Simulation summary

crystal, symmetry, system, functional, result
Mn₂Co₃In, #164, -, PBEsol+DMFT, largest local d moment surviving at long times in the paramagnet 3.419 μ_B; maximum instantaneous local moment of a d shell 3.598 μ_B
TiMoCo₃Pt₃, #115, -0.75% biaxial strain parallel to (001), PBEsol+DMFT, largest local d moment surviving at long times in the paramagnet 0.929 μ_B; maximum instantaneous local moment of a d shell 1.784 μ_B; ratio of the quasiparticle effective mass to the band mass 1.885
LiMoPO, #51, -2.4% biaxial strain parallel to (100), PBEsol+DMFT, largest local d moment surviving at long times in the paramagnet 0.596 μ_B; maximum instantaneous local moment of a d shell 1.830 μ_B; ratio of the quasiparticle effective mass to the band mass 1.547
Fe₅Si, #189, -0.5% biaxial strain parallel to (0001), PBEsol+DMFT, largest local d moment surviving at long times in the paramagnet 0.767 μ_B; maximum instantaneous local moment of a d shell 1.914 μ_B; ratio of the quasiparticle effective mass to the band mass 2.023
V₂Mo₃, #166, -, PBEsol+DMFT, largest local d moment surviving at long times in the paramagnet 0.131 μ_B; maximum instantaneous local moment of a d shell 1.834 μ_B; ratio of the quasiparticle effective mass to the band mass 1.174
CoPd, #166, P = 9 GPa, PBEsol+DMFT, largest local d moment surviving at long times in the paramagnet 1.843 μ_B; maximum instantaneous local moment of a d shell 1.949 μ_B
C₁₄H₂₄N₂NiO₁₅P₄, #15, P = 4 GPa, PBEsol+DMFT, largest local d moment surviving at long times in the paramagnet 1.841 μ_B; maximum instantaneous local moment of a d shell 1.887 μ_B
Ni5LiP, P4/mmm, +4.5% uniaxial strain along [110], PBEsol+DMFT, largest local d moment surviving at long times in the paramagnet 0.336 μ_B; maximum instantaneous local moment of a d shell 0.994 μ_B; ratio of the quasiparticle effective mass to the band mass 1.729
VPt₃, #221, +3% biaxial strain parallel to (001), PBEsol+DMFT, largest local d moment surviving at long times in the paramagnet 1.368 μ_B; maximum instantaneous local moment of a d shell 2.222 μ_B; ratio of the quasiparticle effective mass to the band mass 2.089
Co₇Ir, #139, -, PBEsol+DMFT, largest local d moment surviving at long times in the paramagnet 1.144 μ_B; maximum instantaneous local moment of a d shell 1.728 μ_B; ratio of the quasiparticle effective mass to the band mass 3.442
Mo₃Rh₂Cu₃, #155, -, PBEsol+DMFT, largest local d moment surviving at long times in the paramagnet 0.149 μ_B; maximum instantaneous local moment of a d shell 1.790 μ_B; ratio of the quasiparticle effective mass to the band mass 1.127
C₁₀H₂₂MnN₄O₁₆P₄, #2, -, PBEsol+DMFT, largest local d moment surviving at long times in the paramagnet 4.865 μ_B; maximum instantaneous local moment of a d shell 4.879 μ_B